DFT results

BaZr4Ru2Bi2 (P4/mmm) by r2SCAN => modulus of rigidity (G) 25 GPa, Young's modulus (Y) 66 GPa
PtTl2 (I4/mcm) by r2SCAN+rVV10 => modulus of rigidity (G) 26 GPa, Young's modulus (Y) 70 GPa
LiRhAl2 (R-3m) by r2SCAN => modulus of rigidity (G) 75 GPa, Young's modulus (Y) 186 GPa
SrLaAlTiO6 (P4mm) by r2SCAN => modulus of rigidity (G) 125 GPa, Young's modulus (Y) 310 GPa
Cu3AsTe3Se (R3m) by r2SCAN => modulus of rigidity (G) 18 GPa, Young's modulus (Y) 49 GPa
Fe6Rh7Ga (R-3) by r2SCAN => modulus of rigidity (G) 84 GPa, Young's modulus (Y) 223 GPa
Ga2GeO5 (P-6) by r2SCAN => modulus of rigidity (G) 51 GPa, Young's modulus (Y) 131 GPa
Sr16Co7PtMo8O48 (P-1) by r2SCAN+U => modulus of rigidity (G) 42 GPa, Young's modulus (Y) 113 GPa